DFT results

r2SCAN+rVV10 gives Sc4SbTe4 (C2/m, No. 12) a density of 5.44 g/cm³, an energy above competing phases of 6 meV/atom, a cohesive energy of 4.67 eV/atom and a states at Fermi level of 0.30 per eV per atom.

r2SCAN+rVV10 with HSE06 band edges predicts that P-3m1 Li2CeP2(0001) on R-3m Bi2Te2Se(0001) has a valence offset (film less substrate) of 0.383 eV and a conduction offset (film less substrate) of 1.52 eV.

r2SCAN+rVV10 with HSE06 band edges predicts that a fcc Pb (100) contact to orthorhombic perovskite NaMgF3 (101) (remark: this method failed a lab check: a barrier's change between two metals on one substrate) has an electron barrier of 3.33 eV and a hole barrier of 6.28 eV.

HSE06+SOC gives the In0.4375Al0.375Ga0.1875As0.375Sb0.625–AlAs0.3125Sb0.6875 heterointerface, (001) orientation, at the in-plane lattice constant of InAs0.6875Sb0.3125 an electron barrier from the first layer into the second of 0.345 eV, a hole barrier from the first layer into the second of 0.136 eV, a computed first layer's gap of 0.680 eV and a computed second layer's gap of 1.16 eV.

r2SCAN+rVV10 predicts that tetragonal Sn (110)/hexagonal Nb3Te4 (10-10) has a work of separation of 1.14 J/m², a shortest distance across of 2.82 Å and a contact potential of 0.876 eV.

r2SCAN+rVV10 predicts that hexagonal Hf2S (10-12)/hexagonal TiSe (10-10) has a work of separation of 2.55 J/m², a shortest distance across of 2.54 Å and a contact potential of -0.0413 eV.

r2SCAN+rVV10 with HSE06 band edges predicts that the hexagonal LiO (11-20)/rhombohedral LiTaO3 (11-20) interface has a valence offset (film less substrate) of 0.785 eV and a conduction offset (film less substrate) of -0.0968 eV.

r2SCAN+rVV10 gives cubic SrN2O6 (110)/rock-salt KF (100), coincidence cell 2 a work of separation of 0.339 J/m², a shortest distance across of 2.33 Å and an interface dipole of 1.35 eV.

r2SCAN+rVV10 gives Pm-3m PrMg(100) on Fm-3m TaN(100) a work of separation of 1.93 J/m², a shortest distance across of 2.52 Å and a contact potential of -0.517 eV.

r2SCAN+rVV10 with HSE06 band edges predicts that a hexagonal Pd2Si (0001) contact to lorándite TlAsS2 (10-1) (remark: this method failed a lab check: a barrier's change between two metals on one substrate) has an electron barrier of 0.885 eV and a hole barrier of 1.27 eV.

r2SCAN+rVV10 gives fcc Ag (100)/tetragonal Cu2WS4 (001) (remark: this method failed a lab check: work of separation) a work of separation of 0.661 J/m².

r2SCAN+rVV10 with HSE06 band edges gives the α-BiTaO4 (010)/orthorhombic Ta3N5 (001) interface, coincidence cell 2 a valence offset (film less substrate) of -1.64 eV and a conduction offset (film less substrate) of 0.338 eV.